First-principles data

compound & case & theory & average DOS within approximately ±0.4 eV of the Fermi level [states/eV per atom] \\
\hline
lautite (CuAsS) & +2.25% (001) biaxial strain & vdW-DF-cx & 0.098 \\